formula	space group	case	functional	remark	surface energy γ [J/m2]
(101) Ag2Au4Ca surface	I4/mmm	8.5 Å film	r2SCAN+SOC	doubtful: it includes the strain energy of another functional's geometry	0.97
(11-20) CdGaSbSe surface	R3m	10.8 Å film	r²SCAN	-	0.43
(110) Al5BaSc4 surface	P4/mmm	9.8 Å film	GGA-PBEsol	-	1.07
HfTiBi	Pnma	(010) surface, 7.6 Å film	PET-OMAD-S (machine-learned potential)	-	1.54